Calculated properties

We ran LAK on trigonal Ba₂BO₃Br (P321) and found that its electron band mass is 0.53 m0.
When tetragonal Fe₄Co₂PdNi (P4mm) (+2% uniaxial strain along [110]) is calculated with PBEsol, the volume per atom is 11.6 Å³ per atom.
We ran TM on monoclinic Ti₆Si₂BC (C2/m) (+2% biaxial strain in the (001) plane, other dimensions held) and found that its density of states within about 0.2 eV of the Fermi energy is 0.681 states/eV per atom.
We ran PBEsol+DMFT on TiIrSi (Pnma) (at 5 GPa) and found that its maximum dynamically screened moment of a d shell in the paramagnetic state is 0.161 μB, its highest instantaneous on-site magnetic moment of the d electrons is 1.603 μB and its effective mass enhancement is 1.136.